Computed values

amorphous indium-gallium oxide (1:1 In:Ga), O atom (bonded to 3 In and 1 Ga; 3.32 Å from the defect) at an O vacancy with one H 2.1 Å away (charge -1; as H on metal; the missing O was bonded to 1 In and 2 Ga; the metals nearest to the vacant site are Ga at 1.4 Å, In at 1.7 Å, Ga at 2.5 Å, Ga at 3.4 Å and Ga at 3.4 Å)
functional: LAK on r2SCAN geometries
remark: such values missed their lab check; a learned potential made the glass; the structure isn't a minimum in HSE06; metals trap two of the electrons, and in HSE06 such forms are almost never as stable as charge +1
electric quadrupole coupling constant C_Q of the O-17 nucleus: -3.50 MHz

the aqueous half-reaction [Cu(C6H4O2)2]²⁻ + e⁻ ⇌ [Cu(C6H4O2)2]³⁻, ligand, in any protonation state: catecholate
functional: PBE0-D3(BJ)/SMD//B3LYP-D4 with no outer waters and a literature proton hydration energy
remark: the same calculation in ωB97M-V/SMD missed its lab check; the method's mean absolute error on like measurements is 0.38 V
standard electrode potential relative to the standard hydrogen electrode (SHE): -1.53 V

α-cristobalite SiO2(101) with a single-silanol surface concentration of 4.9 × 10¹⁴ cm⁻², reaction O-Sn(NMe2)3* + H2S → O-Sn(NMe2)2(SH)* + HNMe2 (co-reactant's ligand exchange; following O-H* + Sn(NMe2)4 → O-Sn(NMe2)3* + HNMe2; the grafted Sn is bonded to one O of the surface), 1.63 nm² surface cell
functional: HSE06-D3(BJ)//r2SCAN+rVV10 with a ωB97M-V cluster correction
remark: not checked against measurements
E_ads before reaction (negative = bound): -0.54 eV
reaction energy with reactants and products at infinite separation: -0.65 eV
reaction energy from isolated reactants to adsorbed products (before desorption): -0.65 eV
ΔE for desorption of the volatile product: 0.00 eV

NbSi2 [P6_222], In on the Si site
functional: optB86b-vdW on r2SCAN geometries
remark: not checked against measurements
In impurity formation energy, referenced to bulk In and bulk Si: 1.77 eV

the reaction Si2Cl6* → 2 SiCl3* on Ni-terminated δ-Ni2Si(100) (axes b < a < c) precovered with 1.9 PF3 per nm², 1.05 nm² cell
functional: optB88-vdW//rev-vdW-DF2
remark: the same calculation in rev-vdW-DF2 missed its lab check on clean surfaces' barriers; close to its periodic image, so may depend on the cell's size; any barrier to entering the layer is left out; only an estimate, as no saddle converged
transition-state energy referenced to the vapour-phase reactant: -0.62 eV

amorphous indium-gallium oxide (1:2 In:Ga), O atom (bonded to 4 In; 2.41 Å from the defect) at interstitial H (charge -1; as H on metal; nearest metals Ga at 1.8 Å, In at 2.0 Å, In at 2.7 Å, Ga at 3.2 Å and In at 3.4 Å)
functional: r2SCAN
remark: such values missed their lab check; a learned potential made the glass; usually not the lowest form at this charge; the sign means little, as η is near 1
electric quadrupole coupling constant C_Q of the O-17 nucleus: -2.24 MHz
quadrupolar asymmetry parameter ηQ: 0.96

amorphous indium-gallium oxide (3:1 In:Ga), O atom (bonded to 3 Ga at 1.85 to 2.06 Å), undefected host, quenched structure no. 8
functional: r2SCAN with semicore states
remark: such values missed their lab check; a learned potential made the glass
electric quadrupole coupling constant C_Q of the O-17 nucleus: 5.05 MHz

3C-SiC [F-43m], Al on the Si site next to O on the C site, lowest formation energy configuration for each q
functional: r2SCAN
remark: not checked against measurements
minimum principal component of the elastic dipole tensor, charge state +1, Fermi level at the valence band maximum (positive for expansion): 1.0 eV
intermediate principal value of the elastic dipole tensor (positive = expansive) for charge state +1, Fermi level at the VBM: 1.9 eV
most positive principal value of the elastic dipole tensor for charge state +1, Fermi level pinned at the VBM (positive for an expansive defect): 1.9 eV

CH3 on the Al-precovered (14.3 atoms nm⁻²), Al/Co-terminated CoAl(110) surface, 0.91 nm² surface supercell
functional: r2SCAN+rVV10//rev-vdW-DF2
remark: the same calculation in rev-vdW-DF2 missed its lab check on clean surfaces; the slab's lower magnetic state isn't used
adsorbate binding energy (negative = attractive): -2.61 eV
change in adsorption energy relative to the clean surface (positive = weaker binding): -0.29 eV

an O vacancy near the interface of amorphous SiO2 on β-Ga2O3(010), 5.8 Å into the amorphous SiO2 from interface 1, at a site bonded to 2 Si, Fermi level at the VBM of β-Ga2O3, against O2 molecules
functional: r2SCAN
remark: one site in one model; includes a wider rearrangement of the stack; not converged with the cell's size; not checked against measurements
formation energy (q = +2): 2.36 eV

polar orthorhombic HfO2 [Pca2_1], Al on the Hf site next to a H interstitial defect, charge -1, spin 1/2, about C1 symmetry, nucleus: Hf with 7 O at 2.05 to 2.23 Å, 3.44 Å from the atom with the most spin
functional: DD-PBE0 on HSE06 geometries
remark: this charge is never the stable one; the electron may be partly the host's own
site spin magnetisation (Voronoi-cell integration): 0.019 electrons

aqueous reaction of water with the GaAs model cluster Ga(OH)2(H2O)-AsH2 that breaks the Ga–As bond, hydrolytic cleavage in neat water with 3 additional explicit waters
functional: PBE0-D3(BJ)/SMD//B3LYP-D4
remark: this method missed its lab check; the metal has fewer neighbors than in many solids, so may react far more easily than its film; the metal may hold too few waters; ωB97M-V's barriers on metals are below measured ones
effective activation Gibbs energy at 25 °C (maximum rise above the lowest preceding minimum, reactants included): 65.4 kJ/mol
log10 of the per-bond transition state theory rate in s⁻¹ at 25 °C in pure H2O: 1.3